Formula, System, Theory, Remark, Result
"thermal ALD of TiSi on Si-terminated TiSi(210) (axes b < c < a) from TiCpCl3, then Si2Cl6, then H2", "doses: 10 Pa for 2 s then 100 Pa for 10 s then 100 Pa for 10 s, with 5 s purges", a mean-field microkinetic model on optB88-vdW//rev-vdW-DF2 (worse than guessing on published processes), "this model missed its lab check; the model has no sink for the precursor's carbon, so any that stays limits growth; some by-products' volatility is assumed; no growth of TiSi, with solid TiC favoured; that may be false, as this functional puts deposition too far uphill", net Si growth per cycle (100 °C) 0.00 atoms/nm²; net Ti growth per cycle (100 °C) 0.00 atoms/nm²; net Si growth per cycle (300 °C) 0.00 atoms/nm²; net Ti growth per cycle (300 °C) 0.00 atoms/nm²
ZrBr4/SiH3Cl thermal ALD of ZrSi2 on the Si-terminated ZrSi2(021) surface (axes c < a < b), "doses: 10 Pa for 2 s then 100 Pa for 10 s, with 5 s purges", a mean-field microkinetic model on r²SCAN+rVV10//rev-vdW-DF2 (worse than guessing on published processes), "this model missed its lab check; some by-products' volatility is assumed; no growth of ZrSi2; that may be false, as this functional puts deposition too far uphill", net Si growth per cycle (100 °C) 0.019 atoms/nm²; net Zr growth per cycle (100 °C) 0.00 atoms/nm²; net Si growth per cycle (300 °C) 0.0097 atoms/nm²; net Zr growth per cycle (300 °C) 0.00 atoms/nm²
Ti(C6H6)2/SiH4/H2 thermal ALD of TiSi2 on Si/Ti-terminated C54-TiSi2(131) (a < b < c axes), "doses: 10 Pa for 2 s then 100 Pa for 10 s then 100 Pa for 10 s, with 5 s purges", a mean-field microkinetic model on optB88-vdW//rev-vdW-DF2 (worse than guessing on published processes), "this model missed its lab check; the model has no sink for the precursor's carbon, so any that stays limits growth; saturation is unsure, as dense layers rebuild the surface; self-limited growth", net Si growth per cycle (400 °C) 3.4 atoms/nm²; net Ti growth per cycle (400 °C) 1.7 atoms/nm²
"thermal ALD of TaSi2 on Si-terminated TaSi2(10-12) from TaH3Cp2, then SiH3CH3", "doses: 10 Pa for 2 s then 100 Pa for 10 s, with 5 s purges", a mean-field microkinetic model on rev-vdW-DF2 (worse than guessing on published processes), "this model missed its lab check; the model has no sink for the precursor's carbon, so any that stays limits growth; saturation is unsure, as dense layers rebuild the surface; no growth of TaSi2, with solid C favoured; that may be false, as this functional puts deposition too far uphill", net Si growth per cycle (100 °C) 0.00 atoms/nm²; net Ta growth per cycle (100 °C) 0.00 atoms/nm²; net Si growth per cycle (200 °C) 0.00 atoms/nm²; net Ta growth per cycle (200 °C) 0.00 atoms/nm²